Simulation summary

Calculations on vacancy-compensated antipolar Pbca-ZrO$_{2}$ (12.5 cation% La, 6.25 cation% Ce, 3.12% of O sites vacant) (σ = 0, single SQS configuration, Zr$_{26}$La$_{4}$Ce$_{2}$O$_{62}$) with DFT-LDA (remark: not checked against measurements; the antipolar phase is strongly distorted) yield a shortest edge of the pseudocubic cell of 5.119 Å, a middle edge of the pseudocubic cell of 5.142 Å and a longest edge of the pseudocubic cell of 5.227 Å.

Calculations on the reaction Pd* + 2 Cl* + 2 CO(g) → Pd vacancy + PdCl2(CO)2(g) at a top Pd atom (originally bonded to 4 Cl) on α-PdCl$_{2}$ (110) (simulation cell with a 1.55 nm² cross-section parallel to the surface) with HSE06-D3(BJ)//r²SCAN+rVV10 (remark: not checked against measurements) yield an overall reaction energy per atom removed of 2.57 eV.

With ωB97M-V//ωB97X-D3(BJ), we obtain for the fragmentation of gaseous MoF$_{3}$⁺ to MoF$_{2}$⁺ and a neutral F atom (remark: not checked against measurements) a dissociation energy at 0 K of 4.58 eV.

Calculations on Al substituting for Zn in zinc-blende ZnS [F-43m] (minimum-energy configuration at every charge state) with HSE06 hybrid DFT (remark: not checked against measurements) yield a change in formation energy at a hydrostatic volume change of -1.5% (charge +1, Fermi level at the valence band top) of 15 meV, a change in formation energy at a hydrostatic volume change of +1.5% (charge +1, Fermi level at the valence band top) of -15 meV, a change in formation energy at -2% biaxial strain in the (001) plane (charge +1, Fermi level at the valence band top) of 74 meV, a change in formation energy at +2% biaxial strain in the (001) plane (charge +1, Fermi level at the valence band top) of 78 meV, a change in formation energy at -1% strain under uniaxial stress along [110] (charge +1, Fermi level at the valence band top) of 46 meV and a change in formation energy at +1% strain under uniaxial stress along [110] (charge +1, Fermi level at the valence band top) of 21 meV.

With HSE06 hybrid DFT, we obtain for As substituting for N in boron nitride [F-43m] (q = +2) (remark: rough, as its electronic state depends on the k-points) a distance from As to B (the 3 nearest B) of 1.82 Å and a distance from As to B (the 4th nearest B) of 2.07 Å.

Calculations on an O atom (bonded to 1 In, 1 Ga and 1 Zn at 1.82 to 2.25 Å) in amorphous InGaZnO4 (defect-free, quenched sample 5) with HSE06 on r²SCAN geometries (remark: such values missed their lab check; a learned potential made the glass) yield a quadrupole coupling C_Q of ¹⁷O of 4.33 MHz.

With r2SCAN meta-GGA, we obtain for Sc-for-Al substitution at the Σ3 (112)[1-10] STGB of L1_2 Al$_{3}$Sc (one antisite atom per 1.64 nm², most stable site) a shortest Sc-Al distance from the antisite atom of 2.88 Å, a shortest Sc-Sc distance from the antisite atom of 2.99 Å, a Bader charge of the Sc antisite atom of 1.22 e, a Hirshfeld magnetic moment of the Sc antisite atom of 0.00 μB and a Voronoi volume of the Sc antisite atom of 19.6 Å³.

Calculations on Al(CH3CH(CH2)CH3)2Cl adsorbed on Al-terminated θ-CuAl2(001) with detailed balance with unit sticking on rev-vdW-DF2 (remark: this method missed its lab check on binding energies) yield a log10 of the desorption rate constant in s⁻¹ (200 °C) of 1.6, a log10 of the desorption rate constant in s⁻¹ (300 °C) of 4.5 and a log10 of the desorption rate constant in s⁻¹ (400 °C) of 6.5.

With PBE0-D3(BJ)/SMD//B3LYP-D4 with 12 explicit outer waters, we obtain for the reaction [Hf(OH)$_{4}$(H$_{2}$O)$_{2}$] + C$_{6}$H$_{8}$O$_{7}$ ⇌ [Hf(C$_{6}$H$_{5}$O$_{7}$)(OH)(H$_{2}$O)$_{3}$] + 2 H$_{2}$O in aqueous solution (ligand, in any protonation state: citrate) (remark: not checked against measurements, and ωB97M-V/SMD's mean absolute error on binding constants is 1.8 log units) a log10 of the equilibrium constant at 25 °C of 15.5.

Calculations on Co(CH2CHCH2)(CO)3 adsorbed on Co/Si-terminated CoSi(100) with detailed balance with unit sticking on r²SCAN+rVV10//rev-vdW-DF2 (remark: the same calculation in rev-vdW-DF2 missed its lab check on binding energies; the energy of spin polarization is rev-vdW-DF2's; some starts fell apart, so it may be short-lived; the slab's lower magnetic state isn't used) yield a log10 of the desorption rate constant in s⁻¹ (200 °C) of -4.9, a log10 of the desorption rate constant in s⁻¹ (300 °C) of -0.6 and a log10 of the desorption rate constant in s⁻¹ (400 °C) of 2.3.

Calculations on a short-circuited NbN(110)/Hf$_{0.5}$Zr$_{0.5}$O$_{2}$(001)/NbN(110) capacitor with a ferroelectric Pca2_1 film (8 cation planes thick, ordered alloy, rock-salt NbN strained to fit the film, abrupt single-domain model, polarization counted from cubic fluorite, planes counted from the interface that the polarization points away from) with r²SCAN+rVV10 (remark: not checked against measurements) yield a mean cation Bader charge in cation plane 1 of 2.58 e, a mean cation Bader charge in cation plane 2 of 2.67 e, a mean cation Bader charge in cation plane 3 of 2.67 e, a mean cation Bader charge in cation plane 4 of 2.67 e, a mean cation Bader charge in cation plane 5 of 2.67 e and a mean cation Bader charge in cation plane 6 of 2.67 e.

Calculations on a Cl atom (bonded to Si, and to Mo of the surface; one of 2 alike) of intact adsorbed Si(nPr)Cl3 on pristine Mo(110) (surface coverage 0.89 nm⁻²) with r²SCAN on r²SCAN+rVV10 geometries (remark: at best metastable, as a reacted form is lower) yield a Bader charge of Cl (ground state) of -0.77 e, a Bader charge of Cl (with the core hole, counting its charge) of -0.17 e and an adsorbate's gain of Bader electrons with the core hole (which overstates the charge transfer) of 0.50.

Calculations on the reaction O-H* + Ru(cymene)(chd) → O-Ru(chd)(cymene·H)* (Ru(cymene)(chd) = (1,3-cyclohexadiene)(p-cymene)ruthenium) at a full inhibitor layer of acetic acid (bound by AcOH + OH* → C2H3O2* + H2O; 3.4 per nm²) on amorphous SiO2 with 4.1 OH per nm² (1.45 nm² cell, gas at 10 Pa) with transition-state theory on rev-vdW-DF2//r²SCAN+rVV10 (remark: not checked against measurements; an unconfirmed saddle; one patch of a glass that a learned potential made; the slab has a lower form; with estimated vibrations) yield a log10 of the rate constant of the reaction from the adsorbed state in s⁻¹ (250 °C) of -14.3.

With r²SCAN+rVV10, we obtain for the reaction Al(CH3)3(g) → Al(CH3)2* + CH3* (dissociative adsorption) at the two atoms of one dimer (bare Si and bare Si) on otherwise H-passivated Si(001)-(2 × 1) surface (calculated in a cell of 2.36 square nanometers) (remark: not checked against measurements) an adsorption energy before reaction (negative if bound) of -0.87 eV and a reaction energy (from the separated reactants to the product) of -2.73 eV.

Calculations on Mo(CO)6 adsorbed on a full inhibitor layer of benzotriazole (bound by benzotriazole + NH2* → C6H4N3* + NH3; 3.4 per nm²), less one molecule per cell, on NH$_{2}$/NH-terminated amorphous Si$_{3}$N$_{4}$ (4.3 NH$_{2}$/nm², 4.3 NH/nm²) (cell footprint 1.16 nm², gas pressure set to 10 Pa) with transition-state theory on optB88-vdW//r²SCAN+rVV10 (remark: not checked against measurements; one patch of a glass that a learned potential made; the slab has a lower form; with estimated vibrations) yield a log10 of the equilibrium fractional coverage by the intact molecule, ignoring reactions (250 °C) of -4.8.

With ωB97M-V//r²SCAN+rVV10, we obtain for the reaction GaCH3(g) + NH2* → NH(GaH(CH3))* (insertion in a surface bond) at a surface Ga atom on GaN(0001) with H background coverage around the reaction site (θ_H = 0.75 ML, neighbouring Ga site occupied by H, cell area 1.05 nm²) (remark: not checked against measurements; a higher saddle may lie on the way; the surface rearranged as it relaxed) an activation barrier (from the adsorbed state) of 2.89 eV, a transition-state energy (relative to the separated reactants) of 0.04 eV and a reverse barrier of 1.94 eV.

With HSE06 hybrid DFT, we obtain for Co in an interstitial position in 4H-silicon carbide (minimum-energy configuration at every charge state) (remark: not checked against measurements) a relaxation volume (charge -1, Fermi level at the valence band top) of 7.7 Å³, a relaxation volume (charge -1, Fermi level at the conduction band bottom) of 7.3 Å³, a slope of the formation energy with tensile biaxial strain in the (001) plane (charge -1, Fermi level at the valence band top) of -163 meV/% and a slope of the formation energy with tensile strain under uniaxial stress along [100] (charge -1, Fermi level at the valence band top) of -65 meV/%.

With r²SCAN + a Boltzmann size-effect model, we obtain for θ-TaN [P-6m2] ((10-10) top surface, current in that plane and perpendicular to [0001], single crystal with fully diffuse surfaces) (remark: not checked against measurements; its bulk resistivity comes from a calculation that missed its lab check) a thin-film resistivity at 295 K (5 nm thick) of 190 μΩ cm, a thin-film resistivity at 295 K (10 nm thick) of 120 μΩ cm and a thin-film resistivity at 295 K (20 nm thick) of 79.9 μΩ cm.

With transition-state theory on r²SCAN+rVV10, we obtain for the reaction Mo(C6H6)2 → C12H11Mo* + H* (by C-H scission) at a full inhibitor layer of aniline (bound by aniline → C6H6N* + ½ H2; 2.0 per nm²), less one molecule per cell, on bare W(110) surface (cell footprint 1.48 nm², gas pressure set to 10 Pa) (remark: not checked against measurements; an unconfirmed saddle; with estimated vibrations) a Arrhenius activation energy of the reaction from the adsorbed state (250 °C) of 0.06 eV, a log10 of the prefactor of the reaction from the adsorbed state in s⁻¹ (250 °C) of 13.1, a log10 of the rate constant of the reaction from the adsorbed state in s⁻¹ (250 °C) of 12.5 and a log10 of the reverse rate constant in s⁻¹ (250 °C) of 3.9.

Calculations on the electron-induced dipolar dissociation of gaseous SbHF$_{2}$ into H⁻ and SbF$_{2}$⁺ with ωB97M-V//ωB97X-D3(BJ) (remark: not checked against measurements) yield a thermochemical threshold energy at 0 K of 10.56 eV.

With ωB97M-V/C-PCM//B3LYP-D4, we obtain for cleavage of the Si–C bond in Si(OSiH$_{3}$)(OH)$_{2}$-CH$_{3}$, a molecular model of low-k organosilicate glass, by aqueous HF (with 3 extra explicit water molecules and 1 M etchant, via an associative route) (remark: this method missed its lab check; the change with temperature is unreliable) a log10 of the Eyring rate per bond in s⁻¹ (80 °C, 1 mol/L of etchant) of -13.8.

With r²SCAN+rVV10//rev-vdW-DF2, we obtain for conversion of surface-bound cyclo[C(CHCH)CHCHCHCHCH] to cyclo[C(CHC)CHCHCHCHCH] by O adatoms, with OH* as co-product, on Ru(10-15) (remark: the same calculation in rev-vdW-DF2 missed its lab check) an activation barrier from the separately adsorbed reactants of 1.29 eV.

With DFT-LDA, we obtain for polar orthorhombic (Pca21) HfO$_{2}$ with Ce on 9.38% of the cation sites (fully relaxed (zero stress), one Hf$_{29}$Ce$_{3}$O$_{64}$ SQS realization, single ferroelectric domain, Voigt axes 1 ∥ long lattice vector and 3 ∥ P counted from fluorite) (remark: not checked against measurements) an elastic constant C11 of 405 GPa, an elastic constant C22 of 406 GPa, an elastic constant C33 of 394 GPa, an elastic constant C23 of 146 GPa, an elastic constant C13 of 139 GPa and an elastic constant C12 of 169 GPa.

With r2SCAN meta-GGA, we obtain for Er-doped tetragonal (P42/nmc) ZrO$_{2}$ with Er on 12.5% of cation sites and compensating vacancies on 3.12% of O sites (σ = 0, single SQS configuration, Zr$_{28}$Er$_{4}$O$_{62}$) (remark: the same calculation in r2SCAN+rVV10 missed its lab check; a more distorted form of the stress-free polar phase is lower) an energy relative to the polar Pca21 phase of -41.3 meV per formula unit.

With r²SCAN molecular dynamics, we obtain for one impact of a neutral 25 eV O atom on bare Cu(111) (incident along the normal, aimed at a point 0.1 Å from the highest Cu atom, on a line that passes 0.10 Å from Cu at the top and 1.36 Å from Cu 2.1 Å below the top, slab at 0 K, depths below the host's highest atom, negative above it) (remark: one trajectory, not a mean) a kinetic energy of the projectile (at 24.8 fs) of 9.46 eV.

With ωB97M-V/SMD//B3LYP-D4, we obtain for the Si-C hydrolysis step in acidic wet etching of SiCN (modeled by the Si(NH$_{2}$)$_{3}$-CH$_{2}$SiH$_{3}$ cluster) with aqueous H$_{3}$O⁺ (with 3 extra explicit water molecules and 1 M etchant, via an associative route) (remark: this method missed its lab check) a Gibbs energy of the reactant complex relative to the separated reactants (25 °C) of -26.4 kJ/mol, a Gibbs energy of the first transition state relative to the separated reactants (Si-O forms and 2 H transfers, 25 °C) of 28.8 kJ/mol, a Gibbs energy of the first intermediate relative to the separated reactants (adduct, 25 °C) of -83.9 kJ/mol, a Gibbs energy of the second transition state relative to the separated reactants (Si-O forms and 2 H transfers, 25 °C) of -3.4 kJ/mol, a Gibbs energy of the second intermediate relative to the separated reactants (adduct, 25 °C) of -89.2 kJ/mol and a Gibbs energy of the third transition state relative to the separated reactants (Si-C breaks and H transfer, 25 °C) of 53.4 kJ/mol.

Calculations on interstitial Cr inside the layer in free-standing monolayer 2H-WSe2 with rev-vdW-DF2 (remark: the same atoms are lower as another defect; not checked against measurements) yield a formation energy when neutral (from bcc Cr) of 3.91 eV.

Calculations on H in an interstitial position in carbon [Fd-3m] (minimum-energy configuration at every charge state) with HSEsol yield a relaxation volume (charge +1, Fermi level at the valence band top) of 3.2 Å³, a relaxation volume (charge +1, Fermi level at the conduction band bottom) of 4.0 Å³, a slope of the formation energy with tensile biaxial strain in the (001) plane (charge +1, Fermi level at the valence band top, minimum over orientations) of -166 meV/%, a slope of the formation energy with tensile biaxial strain in the (001) plane (charge +1, Fermi level at the valence band top, maximum over orientations) of -165 meV/%, a slope of the formation energy with tensile strain under uniaxial stress along [110] (charge +1, Fermi level at the valence band top, minimum over orientations) of -120 meV/% and a slope of the formation energy with tensile strain under uniaxial stress along [110] (charge +1, Fermi level at the valence band top, maximum over orientations) of -45 meV/%.

Calculations on interstitial H near the interface of SiO$_{2}$ on the polar faces of 4H-SiC (1.0 Å into the 4H-SiC from interface 1, the Si face, (0001), of 4H-SiC against SiO2, bonded to 1 C + 1 Si at charge +1, bonded to 3 Si at charge -1) with HISS (remark: one site in one model; a metastable level in HSE06; the same calculation in HSE06 missed its lab check) yield a transition level above valence band of 4H-SiC (+1/0) of 2.88 eV.

Calculations on the gas-phase reaction Hf(CH3O)3Cp + HOSiH2OSiH2OH → Hf(OSiH2OSiH2OH)(CH3O)2Cp + CH3OH (path: direct proton transfer from the second OH; second reactant: a molecular model of a pair of neighbouring silanols; surface modeled: silica) with transition-state theory with Eckart tunneling on PBE0-D3(BJ)//ωB97X-D3(BJ) (remark: not checked against measurements; overstated, as the saddle lies below the reactants) yield a log10 of the rate constant in cm³ molecule⁻¹ s⁻¹ (100 °C, high-pressure limit) of -12.2, a log10 of the rate constant in cm³ molecule⁻¹ s⁻¹ (200 °C, high-pressure limit) of -13.5, a log10 of the rate constant in cm³ molecule⁻¹ s⁻¹ (300 °C, high-pressure limit) of -14.4 and a log10 of the rate constant in cm³ molecule⁻¹ s⁻¹ (400 °C, high-pressure limit) of -14.9.

With r2SCAN meta-GGA, we obtain for W substituting for Ga in gallium phosphide (minimum-energy configuration at every charge state) (remark: not checked against measurements) a lowest principal value of the elastic dipole (positive if it expands the crystal) (charge 0) of 0.8 eV, a middle principal value of the elastic dipole (positive if it expands the crystal) (charge 0) of 0.8 eV and a highest principal value of the elastic dipole (positive if it expands the crystal) (charge 0) of 2.4 eV.

Calculations on gaseous Hmmp (name: 1-methoxy-2-methyl-2-propanol) with ωB97X-D3(BJ) yield a least positive Hirshfeld charge on one CH3 group of 0.00 e, a most positive Hirshfeld charge on one CH3 group of 0.11 e, a Hirshfeld charge on the O atom that bears no H of -0.17 e, a Hirshfeld charge on the CH2 group of 0.08 e, a Hirshfeld charge on the C atom that bears no H of 0.05 e and a Hirshfeld charge on the OH group of -0.09 e.